First-principles data

1. WMnCo2P2 (No. 31), +3% biaxial strain in (100), no Poisson relaxation: GGA-PBEsol average DOS within approximately ±0.4 eV of the Fermi level 0.725 states/eV per atom, spin polarization near E_F 2.70 %, largest local magnetic moment (spin contribution) 2.957 μB, strain energy per atom 31.69 meV per atom, average in-plane normal stress (+ tensile, − compressive) 13.77 GPa
2. MnFe2 (No. 12): GGA-PBEsol average DOS within approximately ±0.4 eV of the Fermi level 1.162 states/eV per atom, largest local magnetic moment (spin contribution) 1.451 μB